Simulation summary

diamond cubic silicon (#227), substitutional boron dopant adjacent to a substitutional sulfur dopant, charge +1, C3v symmetry, atom: the defect's S, with 3 Si as neighbours / DFT-r2SCAN / highest single-atom vibrational wavenumber with all other atoms frozen: 274 cm⁻¹ / second-highest vibrational wavenumber from the single-atom partial Hessian (all other atoms frozen): 272 cm⁻¹ / Einstein-oscillator wavenumber ν̃_E for one atom vibrating along its axis of smallest force constant in an otherwise rigid lattice: 207 cm⁻¹
4H-SiC (P63mc), N on C's site next to N on C's site, 4H polytype, charge 0, Cs symmetry, atom: the defect's N with the longer distance to its nearest Si, with 4 Si as neighbours / DFT-r2SCAN / highest single-atom vibrational wavenumber with all other atoms frozen: 670 cm⁻¹ / second-highest vibrational wavenumber from the single-atom partial Hessian (all other atoms frozen): 622 cm⁻¹ / Einstein-oscillator wavenumber ν̃_E for one atom vibrating along its axis of smallest force constant in an otherwise rigid lattice: 457 cm⁻¹
alpha-quartz silica, substitutional aluminum on the silicon site adjacent to substitutional sulfur on the oxygen site, charge 0, C1 symmetry, atom: the defect's Al, with 3 O and 1 S as neighbours / DFT-r2SCAN / highest single-atom vibrational wavenumber with all other atoms frozen: 641 cm⁻¹ / second-highest vibrational wavenumber from the single-atom partial Hessian (all other atoms frozen): 581 cm⁻¹ / Einstein-oscillator wavenumber ν̃_E for one atom vibrating along its axis of smallest force constant in an otherwise rigid lattice: 325 cm⁻¹
beta-silicon nitride (#176), hydrogen interstitial defect adjacent to an oxygen interstitial defect, charge +1, C1 symmetry, atom: the defect's H, with 1 O as neighbours / DFT-r2SCAN / highest single-atom vibrational wavenumber with all other atoms frozen: 3374 cm⁻¹ / second-highest vibrational wavenumber from the single-atom partial Hessian (all other atoms frozen): 1277 cm⁻¹ / Einstein-oscillator wavenumber ν̃_E for one atom vibrating along its axis of smallest force constant in an otherwise rigid lattice: 523 cm⁻¹
disilicon dinitride oxide (#36), hydrogen interstitial defect, charge +1, C1 symmetry, atom: the defect's H, with 1 N as neighbours / DFT-r2SCAN / highest single-atom vibrational wavenumber with all other atoms frozen: 3154 cm⁻¹ / second-highest vibrational wavenumber from the single-atom partial Hessian (all other atoms frozen): 1116 cm⁻¹ / Einstein-oscillator wavenumber ν̃_E for one atom vibrating along its axis of smallest force constant in an otherwise rigid lattice: 1096 cm⁻¹
monoclinic hafnium oxide (#14), substitutional carbon on the oxygen site adjacent to substitutional carbon on the oxygen site, charge 0, at a 4-fold site of O and a 3-fold site of O, C1 symmetry, atom: one of the defect's two C, with 1 C, 4 Hf and 1 O as neighbours / DFT-r2SCAN / highest single-atom vibrational wavenumber with all other atoms frozen: 958 cm⁻¹ / second-highest vibrational wavenumber from the single-atom partial Hessian (all other atoms frozen): 759 cm⁻¹ / Einstein-oscillator wavenumber ν̃_E for one atom vibrating along its axis of smallest force constant in an otherwise rigid lattice: 486 cm⁻¹
α-alumina, substitutional carbon on the aluminum site adjacent to substitutional nitrogen on the oxygen site, charge -2, C1 symmetry, atom: the defect's C, with 1 N as neighbours / DFT-r2SCAN / highest single-atom vibrational wavenumber with all other atoms frozen: 1284 cm⁻¹ / second-highest vibrational wavenumber from the single-atom partial Hessian (all other atoms frozen): 532 cm⁻¹ / Einstein-oscillator wavenumber ν̃_E for one atom vibrating along its axis of smallest force constant in an otherwise rigid lattice: 455 cm⁻¹